Simulation summary

Calculations on Ta3WCo8BeGa3 [No. 221] with r2SCAN yield an RMS Fermi velocity v_F,rms of 4.87 10⁵ m/s, a plasma energy along the a direction of 3.03 eV, an unscreened plasma frequency along b of 3.03 eV and an ω_p (E ∥ c) of 3.03 eV.
Calculations on the (001) surface of Au2SiS3 [P-1] with r2SCAN+rVV10 yield a valence band maximum below the vacuum level of 5.83 eV.
Calculations on Ga2Ge2O7(001) [No. 15] with r2SCAN yield a surface formation energy of 1.13 J m-2.
Calculations on PtTi15O32 [I-4m2] with r2SCAN+U yield a formation energy of -3.12 eV/atom.